crystal  symmetry  functional  result
Y2RuPtAl4  Amm2  r²SCAN  Y 4d orbital occupancy per atom 2.0; occupied Y 4d band center relative to the Fermi level -2.41 eV; Ru 4d orbital occupancy per atom 7.7; occupied Ru 4d band center relative to the Fermi level -2.12 eV; Pt 5d orbital occupancy per atom 9.0; occupied Pt 5d band center relative to the Fermi level -4.20 eV
monoclinic Cs3Cu2CdCl9  C2/m  r2SCAN+U+rVV10  Cl 3p orbital occupancy per atom 5.6; band center ε_3p − E_VBM of occupied Cl states -1.66 eV
hexagonal HoHg3  P6_3/mmc  r²SCAN  Ho 5d orbital occupancy per atom 2.8; occupied Ho 5d band center relative to the Fermi level -2.51 eV; Hg 5d orbital occupancy per atom 9.9; occupied Hg 5d band center relative to the Fermi level -7.76 eV
C21H14O5  P-1  r2SCAN+rVV10  C 2p orbital occupancy per atom 2.6; band center ε_2p − E_VBM of occupied C states -5.00 eV; H 1s orbital occupancy per atom 0.7; band center ε_1s − E_VBM of occupied H states -5.13 eV; O 2p orbital occupancy per atom 4.3; band center ε_2p − E_VBM of occupied O states -4.50 eV
triclinic Bi2CuIrO6  P-1  r2SCAN+U  Ir 5d orbital occupancy per atom 6.7; occupied Ir 5d band center relative to the Fermi level -3.55 eV; O 2p orbital occupancy per atom 5.0; occupied O 2p band center relative to the Fermi level -4.27 eV
Na4LaAc3Te8  R-3m  r2SCAN+rVV10  Te 5s orbital occupancy per atom 1.7; band center ε_5s − E_VBM of occupied Te states -9.67 eV; Te 5p orbital occupancy per atom 4.7; band center ε_5p − E_VBM of occupied Te states -1.29 eV
CuNbO3  C2/m  r²SCAN  Cu 3d orbital occupancy per atom 9.6; band center ε_3d − E_VBM of occupied Cu states -1.23 eV; Nb 4d orbital occupancy per atom 2.5; band center ε_4d − E_VBM of occupied Nb states -5.58 eV; O 2p orbital occupancy per atom 4.9; band center ε_2p − E_VBM of occupied O states -4.50 eV
Ti2MoC2  C2/m  r²SCAN  Ti 3d orbital occupancy per atom 2.8; occupied Ti 3d band center relative to the Fermi level -2.76 eV; Mo 4d orbital occupancy per atom 5.1; occupied Mo 4d band center relative to the Fermi level -2.81 eV; C 2p orbital occupancy per atom 3.3; occupied C 2p band center relative to the Fermi level -3.86 eV
BaLa4Mn5O15  C2/m  r2SCAN+U  Ba 5p orbital occupancy per atom 5.9; occupied Ba 5p band center relative to the Fermi level -12.21 eV; La 5d orbital occupancy per atom 1.1; occupied La 5d band center relative to the Fermi level -4.46 eV; La 4f orbital occupancy per atom 0.2; occupied La 4f band center relative to the Fermi level -3.50 eV
orthorhombic Rb2Pd(NO2)2Cl2  Cmce  r²SCAN  Cl 3p orbital occupancy per atom 5.6; band center ε_3p − E_VBM of occupied Cl states -2.72 eV; O 2p orbital occupancy per atom 4.4; band center ε_2p − E_VBM of occupied O states -4.46 eV
monoclinic copper metavanadate (CuV2O6)  C2/c  r2SCAN+U  Cu 3d orbital occupancy per atom 9.1; band center ε_3d − E_VBM of occupied Cu states -2.98 eV; V 3d orbital occupancy per atom 2.9; band center ε_3d − E_VBM of occupied V states -3.27 eV; O 2p orbital occupancy per atom 4.8; band center ε_2p − E_VBM of occupied O states -2.36 eV
AgCrTiS4  P1  r²SCAN  Ag 4d orbital occupancy per atom 9.8; band center ε_4d − E_VBM of occupied Ag states -3.35 eV; Cr 3d orbital occupancy per atom 4.7; band center ε_3d − E_VBM of occupied Cr states -2.23 eV; Ti 3d orbital occupancy per atom 2.6; band center ε_3d − E_VBM of occupied Ti states -3.10 eV
monoclinic C14H12N2O5S  P2_1  r2SCAN+rVV10  C 2p orbital occupancy per atom 2.8; band center ε_2p − E_VBM of occupied C states -4.29 eV; H 1s orbital occupancy per atom 0.7; band center ε_1s − E_VBM of occupied H states -5.27 eV; O 2p orbital occupancy per atom 4.6; band center ε_2p − E_VBM of occupied O states -3.14 eV
L12 Cu3Zn  -  r²SCAN  Cu 3d orbital occupancy per atom 9.8; occupied Cu 3d band center relative to the Fermi level -3.25 eV; Zn 3d orbital occupancy per atom 10; occupied Zn 3d band center relative to the Fermi level -7.75 eV
monoclinic Os3H2C8O8S2  C2/c  r2SCAN+rVV10  O 2p orbital occupancy per atom 4.4; band center ε_2p − E_VBM of occupied O states -5.93 eV; S 3p orbital occupancy per atom 4.5; band center ε_3p − E_VBM of occupied S states -1.93 eV
rhombohedral Sr2Pt6AlB  R-3m  r²SCAN  Pt 5d orbital occupancy per atom 9.1; occupied Pt 5d band center relative to the Fermi level -3.04 eV; Al 3p orbital occupancy per atom 2.3; occupied Al 3p band center relative to the Fermi level -3.31 eV; B 2p orbital occupancy per atom 2.7; occupied B 2p band center relative to the Fermi level -4.93 eV
rhombohedral Ni2PdPtTe6  R3  r²SCAN  Te 5s orbital occupancy per atom 1.9; occupied Te 5s band center relative to the Fermi level -11.82 eV; Te 5p orbital occupancy per atom 4.2; occupied Te 5p band center relative to the Fermi level -3.62 eV
tetragonal CrTiV2O10  P-4m2  r2SCAN+rVV10  Cr 3d orbital occupancy per atom 3.9; band center ε_3d − E_VBM of occupied Cr states -4.56 eV; Ti 3d orbital occupancy per atom 2.0; band center ε_3d − E_VBM of occupied Ti states -2.66 eV; V 3d orbital occupancy per atom 2.9; band center ε_3d − E_VBM of occupied V states -3.60 eV
tetragonal ScMg2Hf  P4mm  r²SCAN  Sc 3d orbital occupancy per atom 2.0; occupied Sc 3d band center relative to the Fermi level -0.97 eV; Hf 5d orbital occupancy per atom 3.4; occupied Hf 5d band center relative to the Fermi level -1.15 eV
BaRh2Si9  C2/c  r²SCAN  Ba 5p orbital occupancy per atom 5.9; band center ε_5p − E_VBM of occupied Ba states -13.88 eV; Rh 4d orbital occupancy per atom 8.4; band center ε_4d − E_VBM of occupied Rh states -3.53 eV; Si 3p orbital occupancy per atom 2.8; band center ε_3p − E_VBM of occupied Si states -4.06 eV
orthorhombic niobium dioxide bromide (NbO2Br)  Pnma  r2SCAN+rVV10  Nb 4d orbital occupancy per atom 2.6; band center ε_4d − E_VBM of occupied Nb states -4.25 eV; O 2p orbital occupancy per atom 4.8; band center ε_2p − E_VBM of occupied O states -3.53 eV; Br 4p orbital occupancy per atom 5.3; band center ε_4p − E_VBM of occupied Br states -1.41 eV
orthorhombic Sc6Ni5Pd  Cmmm  r²SCAN  Sc 3d orbital occupancy per atom 1.9; occupied Sc 3d band center relative to the Fermi level -2.23 eV; Ni 3d orbital occupancy per atom 8.9; occupied Ni 3d band center relative to the Fermi level -2.07 eV; Pd 4d orbital occupancy per atom 9.3; occupied Pd 4d band center relative to the Fermi level -3.98 eV
Zr7In3N2  Cmmm  r²SCAN  N 2p orbital occupancy per atom 4.0; occupied N 2p band center relative to the Fermi level -5.17 eV
monoclinic SrLa3Bi4  P2/c  r2SCAN+rVV10  La 5d orbital occupancy per atom 2.0; La 4f orbital occupancy per atom 0.1; occupied La 4f band center relative to the Fermi level -0.63 eV; Bi 6s orbital occupancy per atom 1.7; occupied Bi 6s band center relative to the Fermi level -9.72 eV; Bi 6p orbital occupancy per atom 4.0